DFT results

At the PBE0-D3(BJ)/SMD//B3LYP-D4 level, aq. Br2 oxidation of Ga(OH)2(H2O)-SbH2 (Ga-Sb bond, GaSb cluster model) (3 further explicit waters, etchant at 1 mol/L) (remark: this method missed its lab check; includes the metal's uptake of water; the metal may hold too few waters) shows a Gibbs free energy of the reactant complex relative to the separated reactants at 25 °C of -6.4 kJ mol⁻¹ and a Gibbs energy ΔG of the post-reactive complex relative to the reactants at infinite separation (25 °C) of -265.2 kJ mol⁻¹.

At the ωB97M-V/SMD//B3LYP-D4 level, the aqueous cleavage of the Si-N bond of Si(NHSiH3)F2-NHSiH3 (a cluster model of silicon nitride) by acid hydrolysis with H3O⁺ (3 further explicit waters, etchant at 1 mol/L, associative path) (remark: this method missed its lab check) shows a Gibbs free energy of the reactant complex relative to the separated reactants at 25 °C of 37.3 kJ mol⁻¹, a Gibbs free energy change at 25 °C from the separated reactants to transition state 1 (Si-O bond-forming step) of 59.0 kJ mol⁻¹, a ΔG(INT1, adduct) at 25 °C relative to separated reactants of 24.6 kJ mol⁻¹, a free energy of intermediate 2 (an adduct) with respect to the isolated reactants at 25 °C of 25.8 kJ mol⁻¹, a free energy of the third transition state (Si-N bond breaking) with respect to the isolated reactants at 25 °C of 32.4 kJ mol⁻¹ and a Gibbs energy ΔG of the post-reactive complex relative to the reactants at infinite separation (25 °C) of -42.2 kJ mol⁻¹.

According to ωB97M-V/C-PCM//B3LYP-D4, aqueous-phase silicon–nitrogen bond hydrolysis assisted by NH3 in silicon nitride modeled as the Si(OH)3-NHSiH3 cluster (3 added explicit waters, c(etchant) = 1 mol/L, along the associative path) (remark: this method missed its lab check) has a Gibbs free energy of the reactant complex relative to the separated reactants at 25 °C of 32.1 kJ mol⁻¹, a Gibbs free energy change at 25 °C from the separated reactants to transition state 1 (Si-O bond-forming step) of 55.1 kJ mol⁻¹, a ΔG(INT1, adduct) at 25 °C relative to separated reactants of 58.5 kJ mol⁻¹, a free energy of intermediate 2 (an adduct) with respect to the isolated reactants at 25 °C of 46.9 kJ mol⁻¹, a free energy of the H-transfer transition state TS3 relative to the isolated reactants at 25 °C of 68.6 kJ mol⁻¹ and a relative Gibbs energy of intermediate 3 (adduct, 25 °C, separated reactants = 0) of 36.8 kJ mol⁻¹.

At the ωB97M-V/C-PCM//B3LYP-D4 level, the reaction of the OH⁻ anion with B(OH)2–NHSiH3 (model compound for SiBN) that cleaves the B–N linkage in water (3 added explicit waters, c(etchant) = 1 mol/L, along the associative path) (remark: this method missed its lab check) shows a Gibbs free energy of the reactant complex relative to the separated reactants at 25 °C of -3.3 kJ mol⁻¹, a first transition-state free energy with respect to infinitely separated reactants (boron–oxygen bond formation and hydrogen transfer, 25 °C) of 56.1 kJ mol⁻¹, a ΔG(INT1, adduct) at 25 °C relative to separated reactants of 12.8 kJ mol⁻¹, a ΔG(separated reactants → TS2) at 25 °C (H transfer) of 35.9 kJ mol⁻¹, a free energy of intermediate 2 (an adduct) with respect to the isolated reactants at 25 °C of 36.1 kJ mol⁻¹ and a free energy of the third transition state (B-N bond breaking) with respect to the isolated reactants at 25 °C of 32.3 kJ mol⁻¹.

At the ωB97M-V/SMD//B3LYP-D4 level, the aqueous oxidation of the Si-Si bond of SiH-Si at a corner of a ten-atom cage cut from silicon and capped with H, as on a (111) face (a cluster model of silicon) by peracetic acid (3 further explicit waters, etchant at 1 mol/L, one-step oxidation) (remark: this method missed its lab check) shows a Gibbs free energy of the reactant complex relative to the separated reactants at 25 °C of 21.5 kJ mol⁻¹, a Gibbs energy of the transition state relative to the separated reactants (2 Si-O bonds form, Si-Si breaks, O-O breaks and H transfer, 25 °C) of 121.4 kJ/mol and a Gibbs energy ΔG of the post-reactive complex relative to the reactants at infinite separation (25 °C) of -443.2 kJ mol⁻¹.

At the LC-ωPBE-D3(BJ)/SMD//B3LYP-D4 level, aq. Br2 oxidation of Al(OH)2(H2O)-SbH2 (Al-Sb bond, AlSb cluster model) (+3 explicit H2O, 1 M etchant, 1-step oxidation) (remark: this method missed its lab check; includes the metal's uptake of water; the metal may hold too few waters) shows a Gibbs free energy of the reactant complex relative to the separated reactants at 25 °C of 3.4 kJ mol⁻¹, a Gibbs energy of the transition state relative to the separated reactants (Sb-Br forms, Al-Sb breaks and Br-Br breaks, 25 °C) of 36.5 kJ/mol and a Gibbs energy ΔG of the post-reactive complex relative to the reactants at infinite separation (25 °C) of -331.2 kJ mol⁻¹.

At the PBE0-D3(BJ)/SMD//B3LYP-D4 level, the aqueous oxidation of the Si-Si bond of SiH(OSiH3)2-SiH3 (a cluster model of silicon's native oxide) by H2O2 (3 further explicit waters, etchant at 1 mol/L, multistep oxidation) (remark: this method missed its lab check) shows a Gibbs free energy of the reactant complex relative to the separated reactants at 25 °C of 36.2 kJ mol⁻¹, a Gibbs energy of the addition intermediate at 25 °C measured from the isolated reactants of 67.3 kJ mol⁻¹, a Gibbs free energy of TS2 (Si–O formation, Si–Si and O–O cleavage, H transfer) relative to the separated reactants at 25 °C of 91.8 kJ mol⁻¹ and a Gibbs energy ΔG of the post-reactive complex relative to the reactants at infinite separation (25 °C) of -494.5 kJ mol⁻¹.

According to r2SCAN-D4/SMD//B3LYP-D4, the aqueous cleavage of the Ga-O bond of [Ga(OH)3-OSi(OH)3]⁻ (a cluster model of a silicate of Ga) by acid hydrolysis with H3O⁺ (3 further explicit waters, etchant at 1 mol/L, hydrolysis) (remark: this method missed its lab check; includes the metal's uptake of water; the metal may hold too few waters; forms with a further bridge, which can be much lower, were left out) has a Gibbs free energy of the reactant complex relative to the separated reactants at 25 °C of -31.1 kJ mol⁻¹, a free energy change from the separate reactants to the Ga-O bond-breaking transition state at 25 °C of 2.1 kJ mol⁻¹ and a Gibbs energy ΔG of the post-reactive complex relative to the reactants at infinite separation (25 °C) of -14.8 kJ mol⁻¹.

At the PBE0-D3(BJ)/SMD//B3LYP-D4 level, Ga–O bond cleavage in the Ga silicate cluster model [Ga(OH)3-OSi(OH)3]⁻ by HF2⁻ in aqueous solution (extra explicit waters: 3, etchant: 1 M, path: new group binds to the metal first) (remark: this method missed its lab check; continuum solvation is poor at so high a charge; includes the metal's uptake of water; the metal may hold too few waters; forms with a further bridge, which can be much lower, were left out) shows a Gibbs free energy of the reactant complex relative to the separated reactants at 25 °C of -3.7 kJ mol⁻¹, a first transition-state free energy with respect to infinitely separated reactants (gallium–fluorine bond formation and hydrogen transfer, 25 °C) of 18.2 kJ mol⁻¹, a ΔG(INT1) at 25 °C relative to separated reactants (scissile bond intact, incoming non-water ligand coordinated to the metal) of -8.1 kJ mol⁻¹, a Gibbs energy of the Ga–F bond-forming transition state (TS2) at 25 °C measured from the reactants at infinite separation of 7.5 kJ mol⁻¹, a Gibbs free energy of the second intermediate (bond intact, new non-water ligand on the metal) relative to the separated reactants at 25 °C of -0.3 kJ mol⁻¹ and a free energy of the third transition state (Ga-O bond breaking) with respect to the isolated reactants at 25 °C of 35.1 kJ mol⁻¹.

At the ωB97M-V/C-PCM//B3LYP-D4 level, Si–O bond cleavage in SiF3-OSiH3 (SiO2 cluster model) by HO2⁻ in aqueous solution with the anion's O–O bond left intact (3 added explicit waters, c(etchant) = 1 mol/L, along the associative path) (remark: this method missed its lab check) shows a Gibbs free energy of the reactant complex relative to the separated reactants at 25 °C of 27.5 kJ mol⁻¹, a ΔG(INT1, adduct) at 25 °C relative to separated reactants of -62.3 kJ mol⁻¹, a Gibbs energy of the Si–O bond-forming transition state (TS2) at 25 °C measured from the reactants at infinite separation of -43.2 kJ mol⁻¹, a free energy of intermediate 2 (an adduct) with respect to the isolated reactants at 25 °C of -51.9 kJ mol⁻¹, a free energy of the third transition state (3 hydrogen transfers) relative to the isolated reactants at 25 °C of -18.5 kJ mol⁻¹ and a relative Gibbs energy of intermediate 3 (adduct, 25 °C, separated reactants = 0) of -56.4 kJ mol⁻¹.

According to LC-ωPBE-D3(BJ)/SMD//B3LYP-D4, the aqueous cleavage of the Zn-O bond of Zn(OH)(H2O)2-OSn(OH)3 (a cluster model of an oxide of In, Ga, Zn or Sn, such as IGZO or ITO) by HF with H3O⁺ (1 M pre-complexed etchant, +3 explicit H2O, new metal-ligand bond forms first) (remark: this method missed its lab check; includes the metal's uptake of water; the metal may hold too few waters; forms with a further bridge, which can be much lower, were left out) has a Gibbs free energy of the reactant complex relative to the separated reactants at 25 °C of -112.5 kJ mol⁻¹, a Gibbs free energy change at 25 °C from the separated reactants to transition state 1 (Zn-F bond-forming step) of -105.1 kJ mol⁻¹, a ΔG(INT1) at 25 °C relative to separated reactants (scissile bond intact, incoming non-water ligand coordinated to the metal) of -122.8 kJ mol⁻¹, a ΔG(separated reactants → TS2) at 25 °C (H transfer) of -105.8 kJ mol⁻¹, a Gibbs free energy of the second intermediate (bond intact, new non-water ligand on the metal) relative to the separated reactants at 25 °C of -119.0 kJ mol⁻¹ and a Gibbs energy ΔG of the post-reactive complex relative to the reactants at infinite separation (25 °C) of -112.1 kJ mol⁻¹.

According to ωB97M-V/SMD//B3LYP-D4, Si–N bond cleavage in Si(OH)3-NHCH3 (a cluster model of SiCN) by HF in aqueous solution (3 added explicit waters, c(etchant) = 1 mol/L, along the associative path) (remark: this method missed its lab check) has a Gibbs free energy of the reactant complex relative to the separated reactants at 25 °C of -7.4 kJ mol⁻¹, a Gibbs free energy change at 25 °C from the separated reactants to transition state 1 (Si-F bond-forming step) of 0.0 kJ mol⁻¹, a Gibbs energy of the addition intermediate at 25 °C measured from the isolated reactants of -54.2 kJ mol⁻¹, a G(TS2) − G(separated reactants) for the Si–N bond-breaking step at 25 °C of -33.1 kJ mol⁻¹ and a Gibbs energy ΔG of the post-reactive complex relative to the reactants at infinite separation (25 °C) of -63.7 kJ mol⁻¹.

At the ωB97M-V/SMD//B3LYP-D4 level, the aqueous cleavage of the Ge-S bond of Ge(OH)3-SGeH3 (a cluster model of sulfur-passivated germanium) by F⁻ (3 further explicit waters, etchant at 1 mol/L, associative path) (remark: this method missed its lab check) shows a Gibbs free energy of the reactant complex relative to the separated reactants at 25 °C of 18.5 kJ mol⁻¹, a Gibbs free energy change at 25 °C from the separated reactants to transition state 1 (Ge-F bond-forming step) of 36.3 kJ mol⁻¹, a Gibbs energy of the addition intermediate at 25 °C measured from the isolated reactants of 17.3 kJ mol⁻¹, a G(TS2) − G(separated reactants) for the Ge–S bond-breaking step at 25 °C of 46.9 kJ mol⁻¹ and a Gibbs energy ΔG of the post-reactive complex relative to the reactants at infinite separation (25 °C) of 38.7 kJ mol⁻¹.

At the ωB97M-V/SMD//B3LYP-D4 level, the aqueous-phase scission of the Si-O linkage by HCl in the Si(CH3)(OH)2-OSiH3 cluster representing a low-κ SiCOH dielectric (3 more waters included explicitly, 1 mol dm⁻³ etchant with its components already associated, proceeds associatively) (remark: this method missed its lab check) shows a Gibbs free energy of the reactant complex relative to the separated reactants at 25 °C of 10.1 kJ mol⁻¹, a ΔG(separated reactants → TS1) for Si-Cl formation with 2 H transfers at 25 °C of 83.5 kJ mol⁻¹, a Gibbs energy of the addition intermediate at 25 °C measured from the isolated reactants of 82.6 kJ mol⁻¹ and a Gibbs energy ΔG of the post-reactive complex relative to the reactants at infinite separation (25 °C) of 51.9 kJ mol⁻¹.

At the LC-ωPBE-D3(BJ)/SMD//B3LYP-D4 level, the aqueous cleavage of the Si-C bond of Si(CH2SiH3)2F-CH2SiH3 (a cluster model of SiC or SiCO) by OH⁻ (3 further explicit waters, etchant at 1 mol/L, associative path) (remark: this method missed its lab check) shows a Gibbs free energy of the reactant complex relative to the separated reactants at 25 °C of 35.3 kJ mol⁻¹, a Gibbs free energy change at 25 °C from the separated reactants to transition state 1 (Si-O bond-forming step) of 56.2 kJ mol⁻¹, a Gibbs energy of the addition intermediate at 25 °C measured from the isolated reactants of 19.5 kJ mol⁻¹, a free energy of the second transition state (Si–C bond breaking and hydrogen transfer) relative to the isolated reactants at 25 °C of 119.8 kJ mol⁻¹ and a Gibbs energy ΔG of the post-reactive complex relative to the reactants at infinite separation (25 °C) of -79.7 kJ mol⁻¹.

According to LC-ωPBE-D3(BJ)/SMD//B3LYP-D4, aqueous-phase Si–O bond scission in the SiO2 model cluster Si(OH)2F-OSiH3 by H2O with the assistance of F⁻ (3 added explicit waters, c(etchant) = 1 mol/L, along the associative path) (remark: this method missed its lab check) has a Gibbs free energy of the reactant complex relative to the separated reactants at 25 °C of 2.6 kJ mol⁻¹, a Gibbs free energy change at 25 °C from the separated reactants to transition state 1 (Si-O bond-forming step) of 36.5 kJ mol⁻¹, a ΔG(INT1, adduct) at 25 °C relative to separated reactants of 33.3 kJ mol⁻¹, a free energy of intermediate 2 (an adduct) with respect to the isolated reactants at 25 °C of 37.7 kJ mol⁻¹, a G_rel of the 3rd TS (Si–O bond scission with H transfer, T = 25 °C, zero at isolated reactants) of 41.7 kJ mol⁻¹ and a Gibbs energy ΔG of the post-reactive complex relative to the reactants at infinite separation (25 °C) of 18.3 kJ mol⁻¹.